Calculated properties

According to HSE06+D3, HgIn2SiAs4 (I-42m) has a ΔEf of -0.2 eV/atom. At the r2SCAN level, Co5O8 (#216) shows a ΔEf of -1.2 eV/atom. At the r2SCAN level, Ag2HgGeS4 (#7) shows an E_form of the lowest-energy stoichiometric antisite pair of 0.18 eV. At the r2SCAN level, a dilute Sn solute in Ir2B (#194) shows a solution energy of Sn on the Ir site of 1.13 eV, an enthalpy of solution of Sn substituting for Ir at the solubility limit of 1.74 eV and a misfit volume of substitutional tin on the iridium sublattice of 5.9 Å³.